| compound | space group | case | functional | remark | result |
|---|---|---|---|---|---|
| Se on S's site beside a vacancy of S across the layer in free-standing monolayer 2H-WS2 | - | - | HSE06 | not checked against measurements | binding energy E<sub>b</sub> for neutral pair from neutral constituents (energy cost of separating the pair) -0.06 eV |
| gaseous AuBr3 | - | name: gold tribromide | G0W0@ωB97X-D3(BJ)//ωB97X-D3(BJ) | not checked against measurements | negative of the energy of occupied level 7 relative to vacuum, counted from the highest, degenerate levels grouped 12.0 eV; negative of the energy of occupied level 8 relative to vacuum, counted from the highest, degenerate levels grouped 12.6 eV; negative of the energy of occupied level 9 relative to vacuum, counted from the highest, degenerate levels grouped 14.3 eV; negative of the energy of occupied level 10 relative to vacuum, counted from the highest, degenerate levels grouped 14.9 eV; negative of the energy of occupied level 11 relative to vacuum, counted from the highest, degenerate levels grouped 15.2 eV; negative of the energy of occupied level 12 relative to vacuum, counted from the highest, degenerate levels grouped 15.2 eV |
| bare Co(0001) | - | reaction OMe* → O* + CH3* (ligand's decomposition on a metal; following MeOH → OMe* + H), 0.84 nm² cell | transition-state theory on RPBE//r²SCAN+rVV10 | not checked against measurements | log k (base 10, s⁻¹), 100 °C -5.1; log k (base 10, s⁻¹), 200 °C -1.2; log k (base 10, s⁻¹), 300 °C 1.3; log k (base 10, s⁻¹), 400 °C 3.1 |
| one Br atom on free-standing monolayer H-phase MoS<sub>2</sub> with a single S → O substitution in the upper S layer | - | - | HSE06-D3(BJ) on r²SCAN+rVV10 geometries | r2SCAN+rVV10 missed the one such barrier measured; bonds of the sheet break open; new bonds form within the sheet; partly strain, at r2SCAN+rVV10's lattice constant | energy of the membrane-crossing transition state relative to the separated atom and sheet 7.22 eV; energy at the through-sheet transition state with respect to half a Br<sub>2</sub> molecule 8.37 eV; saddle-point energy for passage through the sheet, relative to the pristine-sheet adatom 7.95 eV |
| a Si vacancy near the interface of HfO2/SiO2 on Si(110) | - | 2.8 Å into the Si from interface 1, the upper (110) face of Si against SiO2, at a site bonded to 4 Si | HSE06 | one site in one model; includes a wider rearrangement of the stack; this method missed its lab check | Hubbard U of the defect level, U_eff, with q = 0 as the middle charge state 1.73 eV |
| WBr5 + CH3CH2OH → W(CH3CH2O)Br4 + HBr (gas-phase protonolysis) | - | - | transition-state theory with Eckart tunneling on r²SCAN-D4//ωB97X-D3(BJ) | the same calculation in ωB97M-V missed its lab check on rates; strong spin-orbit coupling is left out | log10 k<sub>HPL</sub> at 100 °C (k in cm³/molecule/s) -12.9; log10 k<sub>HPL</sub> at 200 °C (k in cm³/molecule/s) -13.4; log10 k<sub>HPL</sub> at 300 °C (k in cm³/molecule/s) -13.7; log10 k<sub>HPL</sub> at 400 °C (k in cm³/molecule/s) -13.9 |
| bare amorphous InGaZnO<sub>4</sub> | - | one impact of a neutral 25 eV Cl atom, 0° off-normal, 0 K slab, initial line of flight 0.86 Å from O (z = 2.0 Å) and 1.02 Å from Zn (z = 2.0 Å), depth z positive into the slab from the outermost host atom | r²SCAN molecular dynamics | one trajectory, not a mean; a learned potential made the glass | E<sub>kin</sub> of the projectile at 0.8 fs 25.19 eV; E<sub>kin</sub> of the projectile at 6.1 fs 25.37 eV; E<sub>kin</sub> of the projectile at 11.5 fs 25.74 eV; E<sub>kin</sub> of the projectile at 16.8 fs 25.20 eV; E<sub>kin</sub> of the projectile at 22.5 fs 16.69 eV; E<sub>kin</sub> of the projectile at 25.6 fs 9.27 eV |
| hydroxylated monoclinic HfO2(-111), with 2.3 terminal OH and 2.3 bridging OH per nm² | - | reaction O-Hf(NEtMe)3* + O → O-HfO(NEtMe)2* + NEtMe (ligand's substitution by a radical; following O-H* + Hf(NEtMe)4 → O-Hf(NEtMe)3* + HNEtMe; the grafted Hf is bonded to two O of the surface), 1.31 nm² cell | rev-vdW-DF2//r²SCAN+rVV10 | not checked against measurements; an electron probably moves on adsorption; its electronic state is in doubt; the surface has already gained unpaired spins | adsorption energy before reaction (negative if bound) -2.06 eV |
| shorted capacitor of polar (Pca21) Hf0.5Zr0.5O2 (001) on Ti-ended TiN(111) and under Nb-ended NbN(111) | - | 8 cation planes thick, ordered alloy, rock-salt TiN and rock-salt NbN strained to fit the film, abrupt single-domain model, polarization counted from cubic fluorite, at the top electrode | r²SCAN+rVV10 | this method missed its lab check; an electrode reconstructed; electrons in the film probably pin an interface's barrier; includes any change in the interface's bonding | Δφ<sub>Bn</sub> on switching P from pointing toward the electrode to pointing away from it 0.68 eV |
| glassy In<sub>2</sub>O<sub>3</sub> | - | In atom (neighbours O at 2.04, 2.14, 2.18, 2.21 and 2.45 Å; H at 1.87 Å; nearest metal In at 3.27 Å; 1.87 Å from the defect) at an O vacancy holding one H (charge -1; as H on metal; the missing O was bonded to 3 In; nearest metals In at 1.7 Å, In at 1.9 Å, In at 2.2 Å, In at 3.3 Å and In at 3.7 Å) | r2SCAN | not checked against measurements; a learned potential made the glass; the structure isn't a minimum in HSE06; it may ionize in a larger cell; metals trap two of the electrons, and in HSE06 such forms are almost never as stable as charge +1; without the cell's charged background, about 0.2 eV higher per unit of positive charge; with the core hole its sign may differ | initial-state In 1s binding energy relative to the average for indium in the defect-free film -0.26 eV; initial-state contribution to the In 1s binding energy shift, referenced to the same atom with no defect present -0.02 eV |
| amorphous GaZnO_x (Ga/Zn = 2/1) | - | O atom (bonded to 2 Ga and 1 Zn; 3.12 Å from the defect) at an O vacancy (charge 0; the missing O was bonded to 2 Ga and 1 Zn; nearest metals Ga at 1.2 Å, Ga at 1.5 Å, Zn at 2.7 Å, Ga at 3.5 Å and Zn at 3.6 Å) | HSE06 on r²SCAN geometries | such values missed their lab check; a learned potential made the glass; includes a lasting rearrangement of the glass | ¹⁷O C_Q 7.04 MHz |
| 4H-SiC | P6<sub>3</sub>mc | B–Mg defect pair (BSi–MgSi), 4H polytype, charge -1, C1 symmetry, local vibrational mode: the 3rd highest of 3, mostly of atoms other than the defect's B, in a phonon gap | r2SCAN | the ground state's spin is unsure | kinetic energy fraction of the mode localized on a C neighbor at 1.67 Å from the defect B 0.32; kinetic energy fraction of the mode localized on a C neighbor at 1.78 Å from the defect B 0.14; squared amplitude of the normalized mass-weighted eigenvector on a C atom close to the defect 0.10; fractional contribution of the defect's boron atom to the kinetic energy of the mode 0.07; kinetic energy fraction of the mode localized on a C neighbor at 1.76 Å from the defect B 0.04; squared amplitude of the normalized mass-weighted eigenvector on a Mg atom close to the defect 0.02 |
| amorphous In-Ga-Zn oxide (In:Ga:Zn = 5:1:6) | - | O atom (bonded to 3 In and 1 Zn; 3.93 Å from the defect) at interstitial H (charge -1; as a hydroxyl; nearest metals Zn at 2.4 Å, Zn at 2.4 Å, In at 2.6 Å, In at 2.7 Å and Ga at 3.1 Å) | r2SCAN | not checked against measurements; a learned potential made the glass; it may ionize in a larger cell; metals trap two of the electrons, and in HSE06 such forms are almost never as stable as charge +1; without the cell's charged background, about 0.2 eV higher per unit of positive charge; with the core hole its sign may differ | initial-state O 1s binding energy relative to the average for oxygen in the defect-free film 0.10 eV; initial-state contribution to the O 1s binding energy shift, referenced to the same atom with no defect present -0.16 eV |
| Si<sub>2</sub>Cl<sub>6</sub> on clean Ta-terminated θ-TaN(0001) | - | coverage 1.12 per nm², reacted: split into Si2 (on Ta) and 6 × Cl (on Ta), 6 Si-Cl bonds opened | r²SCAN+rVV10 | this method missed its lab check; the surface is metastable, as it has a lower form; other products may be lower | reactive adsorption energy relative to the gas-phase molecule (negative = exothermic) -11.11 eV |
| amorphous InZnO_x (In/Zn = 1/1) | - | 19 O atoms (those within 4 Å of the defect) at an O vacancy with one H 2.0 Å away (charge -1; as H on metal; the missing O was bonded to 3 In and 1 Zn; the metals nearest to the vacant site are Zn at 1.5 Å, In at 2.0 Å, In at 2.3 Å, In at 2.8 Å and In at 3.0 Å) | r2SCAN | not checked against measurements; a learned potential made the glass; it may ionize in a larger cell; metals trap two of the electrons, and in HSE06 such forms are almost never as stable as charge +1; without the cell's charged background, about 0.2 eV higher per unit of positive charge | mean initial-state ΔE<sub>B</sub>(O 1s) relative to the same atoms with no defect -0.11 eV |
| acetic acid attack in water that cleaves the Ta–O bond of a TaO(OH)<sub>2</sub>-OTaO(OH)<sub>2</sub> cluster used to model Ta<sub>2</sub>O<sub>5</sub> | - | 3 additional explicit waters, etchant concentration 1 mol/L, via initial coordination of the entering group to the metal | ωB97M-V/SMD//B3LYP-D4 | this method missed its lab check; includes the metal's uptake of water; the metal may hold too few waters; forms with a further bridge, which can be much lower, were left out | complexation free energy at 25 °C (reactant complex minus separated reactants) -74.7 kJ mol⁻¹; ΔG of INT3 vs. separated reactants (bond intact, new ligand other than H2O on the metal, 25 °C) -56.7 kJ mol⁻¹ |